Calculated properties

MnAs₂ [No. 24] by HSE06 => theoretical E_g 1.26 eV
BaPbMnReO₆ [No. 44] by r2SCAN => theoretical E_g 0.08 eV